AlPd4ZnZr2 (P-3m1) / PET-OMat-S (machine-learned potential) / C44 35.59 GPa / Poisson's ratio (Hill) 0.354 / isotropic aggregate V_P 4.881 km/s / shear sound speed (polycrystalline) 2.323 km/s / θ_D from the mean sound velocity 300.6 K
AgInLaMg (F-43m) / LDA / C44 24.79 GPa / Poisson's ratio (Hill) 0.360 / isotropic aggregate V_P 3.688 km/s / shear sound speed (polycrystalline) 1.726 km/s / θ_D from the mean sound velocity 202.8 K
B6Sc2Ti (P6/mmm) / PET-OMAD-S (machine-learned potential) / C44 195.5 GPa / Poisson's ratio (Hill) 0.124 / isotropic aggregate V_P 10.81 km/s / shear sound speed (polycrystalline) 7.085 km/s / θ_D from the mean sound velocity 1099 K
AgNb2 (P4/nmm) / MACE-MPA-0 (machine-learned potential) / C44 49.32 GPa / Poisson's ratio (Hill) 0.338 / isotropic aggregate V_P 4.524 km/s / shear sound speed (polycrystalline) 2.239 km/s / θ_D from the mean sound velocity 284.1 K